DFT results

Formula	Case	Method	Remark	Result
monoclinic gallium(III) oxide	pair made of lithium at the gallium position and hafnium at the gallium position (Li_Ga–Hf_Ga), most stable configuration of each charge state	HSEsol	the supercell may bias an open shell's anisotropy; not checked against measurements	rate of change of formation energy with (001) in-plane biaxial tensile strain at charge 0 -151 meV/%; strain derivative of the defect formation energy under uniaxial tension along [100], charge state 0 -45 meV/%
m-hafnia	pair made of a copper interstitial defect and lutetium at the hafnium position (Cu_i–Lu_Hf), most stable configuration of each charge state	DD-r2SCAN	the supercell may bias an open shell's anisotropy; not checked against measurements	sensitivity of the defect formation energy to biaxial tensile strain in the (001) plane, charge state +1, electron chemical potential at the VBM -212 meV/%; formation energy strain slope, uniaxial tension ∥ [100], q = +1, E_F − E_VBM = 0 -101 meV/%